First-principles data

Ni2PdS4 [No. 65] was studied in PET-MAD-S 1.6 (machine-learned potential), where its lowest ω_opt(Γ) (< 0 if imaginary) equals 92.86 1/cm.

Within DFT (PBEsol), Ca2Mg3Pd2 [No. 12] ((001) in-plane biaxial strain of +2%, no out-of-plane cell relaxation) is found to have a lowest ω_opt(Γ) (< 0 if imaginary) of 73.67 1/cm.

HSbSi [No. 156] was studied in SevenNet-0+D3(BJ) (machine-learned potential), where its lowest ω_opt(Γ) (< 0 if imaginary) equals 262.7 1/cm.

AuAg4 [Immm] was studied in MACE-MPA-0 (machine-learned potential), where its lowest ω_opt(Γ) (< 0 if imaginary) equals 49.20 1/cm.

Within DFT (PBEsol), niobium diphosphide [No. 12] ((001) in-plane biaxial strain of -1%) is found to have a lowest ω_opt(Γ) (< 0 if imaginary) of 167.6 1/cm.

yttrium oxyiodide [No. 59] was studied in rVV10, where its lowest ω_opt(Γ) (< 0 if imaginary) equals 10.11 1/cm.

Ga2SSeTe2Zn [No. 1] ((100) in-plane biaxial strain of +1.6%, no out-of-plane cell relaxation) was studied in r2SCAN meta-GGA, where its lowest ω_opt(Γ) (< 0 if imaginary) equals 67.33 1/cm, its average ε∞ equals 7.477 and its directionally averaged long-wavelength refractive index equals 2.734.

ordered Cd0.5Hg0.25Mg0.25S [No. 25] was studied in PET-OMat-S (machine-learned potential), where its lowest ω_opt(Γ) (< 0 if imaginary) equals 32.57 1/cm.

Al5Cu [No. 164] was studied in DFT (PBEsol), where its lowest ω_opt(Γ) (< 0 if imaginary) equals 78.19 1/cm.

Within MACE-MPA-0 (machine-learned potential), AlCu2Mg2 [No. 71] is found to have a lowest ω_opt(Γ) (< 0 if imaginary) of 89.66 1/cm.

TiAl3-type Ni3Ta ((001) in-plane biaxial strain of -3.6%) was studied in BEEF-vdW, where its lowest ω_opt(Γ) (< 0 if imaginary) equals 144.9 1/cm.

Cu2Hf [No. 191] was studied in HSEsol, where its lowest ω_opt(Γ) (< 0 if imaginary) equals 116.5 1/cm.

AlGaSSe2 [No. 9] ((001) in-plane biaxial strain of -4.5%) was studied in HSE06 hybrid DFT, where its lowest ω_opt(Γ) (< 0 if imaginary) equals 65.89 1/cm.

Within SG4, Mg3N2 [P63/mmc] (-2.25% biaxial strain in the (0001) plane) is found to have a lowest ω_opt(Γ) (< 0 if imaginary) of 134.0 1/cm.

Within HSE06 hybrid DFT, PtSe [No. 160] is found to have a lowest ω_opt(Γ) (< 0 if imaginary) of 80.91 1/cm.

PbSnO3 [R-3] (at 3 GPa) was studied in DFT (PBEsol), where its lowest ω_opt(Γ) (< 0 if imaginary) equals 91.89 1/cm, its average ε∞ equals 5.417, its directionally averaged long-wavelength refractive index equals 2.327 and its Δn (ne − no) equals -0.027.

Within r2SCAN meta-GGA, B3Ca5FO9 [No. 8] is found to have a lowest ω_opt(Γ) (< 0 if imaginary) of 35.51 1/cm, an average ε∞ of 2.787 and a directionally averaged long-wavelength refractive index of 1.669.

Within DFT (PBEsol), BeMg2Se3 [No. 9] (lattice fixed to that of Mg2BeS3) is found to have a lowest ω_opt(Γ) (< 0 if imaginary) of 39.68 1/cm.

Within MACE-MPA-0 (machine-learned potential), Ca2O4Ta [No. 139] (pressurized to 2 GPa) is found to have a lowest ω_opt(Γ) (< 0 if imaginary) of -98.35 1/cm.

ordered In0.25Al0.75N [No. 156] (+2% axial strain in the [0001] direction) was studied in r2SCAN meta-GGA, where its lowest ω_opt(Γ) (< 0 if imaginary) equals 98.61 1/cm, its Tr(κL)/3 at 300 K equals 95.04 W/(m K), its lattice thermal conductivity perpendicular to the c axis at 300 K equals 120.2 W/(m K), its c-axis phonon thermal conductivity κph at T = 300 K equals 44.67 W/(m K) and its Tr(κL)/3 at 300 K with zero isotopic mass variance equals 95.59 W/(m K).

Within DFT (PBEsol), Pb3S2Se3Sn2 [No. 160] ((11-20) in-plane biaxial strain of -1.5%, no out-of-plane cell relaxation) is found to have a lowest ω_opt(Γ) (< 0 if imaginary) of 37.07 1/cm.

Within DFT (PBEsol), ordered KBeAs0.25P0.75 [No. 44] is found to have a lowest ω_opt(Γ) (< 0 if imaginary) of 80.05 1/cm.

Within HSE06 hybrid DFT, IrMnNiPt [No. 47] (lattice fixed to that of VNiIrPt) (remark: doubtful) is found to have a lowest ω_opt(Γ) (< 0 if imaginary) of 125.3 1/cm.

AuSb2Sn [No. 65] was studied in PET-OMat-S (machine-learned potential), where its lowest ω_opt(Γ) (< 0 if imaginary) equals 50.80 1/cm.